Computed values

IrH(PF₃)₄ on CO-precovered Ir(111) (5.6 CO/nm²), 1.61 nm² surface supercell by rev-vdW-DF2 (remark: an adsorbed state may be short-lived) => length of the longest Ir-P bond within the adsorbed species 2.25 Å, length of the longest F-P bond within the adsorbed species 1.58 Å, Ir-H bond length of the adsorbed species 1.63 Å